Simulation summary

one additional O atom incorporated in an amorphous Hf41Si11N48 matrix, mean over cells by r2SCAN on a learned potential's geometries (remark: a learned potential made the glass; too high, as those sites weren't relaxed in DFT) -> median relative site energy vs. the most stable site, other sites only 3.14 eV
one additional O atom incorporated in an amorphous W50Si20N30 matrix, mean over cells by r2SCAN on a learned potential's geometries (remark: a learned potential made the glass; too high, as those sites weren't relaxed in DFT) -> median relative site energy vs. the most stable site, other sites only 2.27 eV
one additional S atom incorporated in an amorphous Ti35Si22N43 matrix, mean over cells by r2SCAN on a learned potential's geometries (remark: a learned potential made the glass; too high, as those sites weren't relaxed in DFT) -> median relative site energy vs. the most stable site, other sites only 3.47 eV